Compound; Symmetry; System; Theory; Remark; Result
La2ZnO4; I4/mmm; -; an optimally tuned hybrid with spin-orbit coupling; -; computed band gap 2.55 eV
InTiTaO6; P4_2nm; -; HSE06; -; heat of formation -2.65 eV/atom
ordered Na0.5Li2.5Sn; R3m; -; r2SCAN, for the best-conducting or the mean polarisation; above a zero of ε1 at 1.11 eV that is too damped to count; lowest plasmon excitation energy (polarization-averaged or polarized along the best-conducting direction) 11.72 eV
ScNi2Pd2H4; C2/m; -; r2SCAN; -; net magnetization 0.00 μB per atom
K2SeS2; Cmc2_1; -; r2SCAN+rVV10; without LO-TO splitting; highest phonon wavenumber at q = 0 (without LO–TO splitting) 375 cm⁻¹
Mg4Pt5ZnGe5; I-4; wavelength: 633, thickness: 10; PBEsol, from the optical spectrum; -; free-carrier plasma frequency ω_p 6.07 eV
cesium tetrafluoroargentate(III); I4/mcm; -; r2SCAN+rVV10; -; heat of formation -1.93 eV/atom
Li2FeGaTe4; P-4m2; -; HSE06; -; computed band gap 1.45 eV
TlWSbO6; Ima2; -; r2SCAN; -; net magnetization 0.00 μB per atom
molybdenum dibromide dioxide; Cc; -; r2SCAN+rVV10; -; "electron DOS mass 2.73 m_0; electron effective mass in the lightest direction 0.46 m_0; interband spacing to the next-higher band at the electron band edge 0.20 eV; DOS effective mass m_d* for holes 4.61 m_0; smallest principal effective mass of holes 0.73 m_0; highest hole effective mass in any crystal direction 17.2 m_0"
LaAcO2Te; P4/nmm; temperature: 300; Boltzmann equation in PET-MAD, on a structure that the potential relaxed and DFT didn't; -; "ratio of coherences' conductivity κ_C to total lattice thermal conductivity at room temperature (Boltzmann equation, machine-learned force field) 1 %; four-phonon scattering rate normalized to the total rate for heat-carrying phonons at room temperature (BTE with MLP force constants) 9 %; Λ_50 at room temperature (phonon BTE, MLIP) 38.8 nm"
GaCr3S6; R3; -; r2SCAN; -; heat of formation -0.93 eV/atom